Compound; Space group; Method; DOS near EF (about ±0.2 eV) [states/eV per atom]
ZrTiSi; I4/mmm; DFT (r2SCAN); 0.904